| compound | symmetry | theory | remark | ΔH_mix relative to Ca₃InO (Pm3̄m) and Mg₃InO (Pm3̄m) [meV per atom] |
|---|---|---|---|---|
| tetragonal Ca₂MgInO | P4/mmm, #123 | r2SCAN+D3(BJ) | doubtful: the cell and its end members may not have kept one structure | -17.27 |